Computed values

Formula & Symmetry & System & Functional & Remark & Result \\
\hline
monoclinic PtS$_8$Sn$_2$Ta & P2/m, no. 10 & biaxial ε$_∥$ = +0.5%, (001) plane & r2SCAN+rVV10 & - & energy relative to the unstrained structure 0.560 meV atom⁻¹; average in-plane stress (σ$_{xx}$ + σ$_{yy}$)/2 (tensile > 0) 0.817 GPa \\
rhombohedral AgCuSn$_6$ & R$\bar{3}$, no. 148 & - & PET-OMat-S (machine-learned potential) & - & B$_0$ 42 GPa \\
rhombohedral BaNbO$_6$PbSc & R3, no. 146 & - & HSE06 & doubtful & calculated minimum direct band gap 4.273 eV; m$_h$* (harmonic average over directions) 0.958 m₀ \\
Pb4SSe2Te & Cmme & - & GFN1-xTB (tight binding) & - & mean atomic volume 26.4 A^3/atom \\